Simulation summary

Compound; Space group; Case; Theory; Remark; Result
Y2MnPd4As3; P-4m2; -; SevenNet-l3i5 (machine-learned potential); -; "G_Hill 18.23 GPa; polycrystalline Young's modulus (Hill) 51.57 GPa; elastic constant C11 126.5 GPa; elastic constant C12 76.43 GPa; elastic constant C13 86.44 GPa; elastic constant C33 163.8 GPa"
Hg2MgSTe2; I-4m2; (110) in-plane biaxial strain of +1%, no out-of-plane cell relaxation; PET-OMat-S (machine-learned potential); -; "energy difference ΔE with respect to the unstrained lattice 1.558 meV/atom; direction-averaged in-plane stress σ_ip (positive for tension) 0.748 GPa"
IrNbO6Pb2; P4/mmm; P4/mmm ordering, 33% unlike pairs; LDA; doubtful: it includes the strain energy of another functional's geometry; ΔE relative to the Fm-3m configuration 62.83 meV/atom
NiOF3; C2/m; -0.8% uniaxial strain along [010]; r²SCAN+rVV10; doubtful; energy difference ΔE with respect to the unstrained lattice 0.278 meV/atom
AuCl4Tl; C2/m; -; HSE06; doubtful: it includes the strain energy of another functional's geometry; E_f -0.59 eV per atom
BiO4Ta; P-4m2; -; r²SCAN; -; directional harmonic mean hole mass ⟨1/m_h*⟩⁻¹ 0.832 m₀
Ag6Pd2Ru; Immm; -; r²SCAN; doubtful; "N(E) within ~0.2 eV of E_F 0.501 states/eV per atom; largest local spin magnetic moment μ_spin 2.045 μB"
Cd4S3Se; Pmc2_1; -; Stillinger-Weber (force field); -; atomic volume 25.5 Å3/atom
C18H10S4; P-1; -; LMBJ; -; theoretical minimum direct band gap 1.464 eV
BaSr3Cd4Bi4S2; Amm2; at 1.5 GPa; PBEsol; doubtful; N(E) within ~0.4 eV of E_F 0.330 states/eV per atom
AlGaNb2O8; Cm; -; GLLB-SC; doubtful; effective mass of electrons 1.68 m₀
In6GaSb7; R3; -; r²SCAN; -; E_f -0.24 eV per atom
C11H17NO3; P1; at 4 GPa; DD-RSH-CAM; -; theoretical E_gap 7.40 eV
CoIr5Si3; I-4m2; -; HSE06; doubtful; E_f -0.54 eV per atom
C4H11NO2Te; Pmn21; -; rVV10; -; E_f -0.25 eV per atom
CN6O; Pnma; -; r²SCAN0; -; theoretical minimum direct band gap 5.841 eV
Pd5Ti3; P4/mmm; -; PET-OMAD-S (machine-learned potential); -; E_f -0.63 eV per atom
SiSn; P-3m1; -; PBEsol; -; atomic volume 26.9 Å3/atom
CoIr7Ru4; C2; -; HSE06; -; atomic volume 13.4 Å3/atom
FeHf5; C2/m; +0.5% strain applied along the [001] axis; PBEsol; -; "N(E) within ~0.2 eV of E_F 1.073 states/eV per atom; energy difference ΔE with respect to the unstrained lattice 0.133 meV/atom; uniaxial normal stress (compression negative) 0.522 GPa"
CaSScSe; R3m; -; r²SCAN; -; "N(E) within ~0.2 eV of E_F 0.452 states/eV per atom; avg. Fermi velocity v_F 4.732 10⁵ m/s"
Dy2Ge2La2O; I4/mmm; -; PBEsol; -; "N(E) within ~0.2 eV of E_F 2.173 states/eV per atom; spin polarisation of the electronic states near the Fermi level -68.49 %; largest local spin magnetic moment μ_spin 4.569 μB"
PdSi2; C2/m; -; PBEsol; -; bulk modulus 142 GPa
KBaAs; F-43m; on the lattice of KBaSb; CAM-B3LYP; -; theoretical E_gap 3.53 eV
Br2GaI; P6_3/mmc; -; SevenNet-l3i5 (machine-learned potential); -; E_f -0.40 eV per atom
C2Hf3N; P-3m1; -; PBEsol; without LO-TO splitting; ω_max(Γ) 658 cm⁻¹
HgSnSr2; Pm-3m; -; r²SCAN; -; "calculated density 6.338 g cm⁻³; ⟨d_NN⟩ 3.446 angstrom; length of lattice vector a 8.033 angstrom"
Nb3AlN2; P63/mmc; -1% biaxial strain in the (0001) plane; PBEsol; -; atomic volume 12.8 Å3/atom
Ba2Lu2O5; Ima2; (100)-plane biaxial strain: -0.75%; HSE06; -; theoretical E_gap 3.74 eV
As2Co2Zr; P-3m1; -; MACE-MPA-0 (machine-learned potential); -; atomic volume 16.0 Å3/atom
BiNa2Se6Ta; R-3; -; PBEsol; -; E_f -0.47 eV per atom
NiRh4; R-3m; -; PBEsol; -; atomic volume 13.0 Å3/atom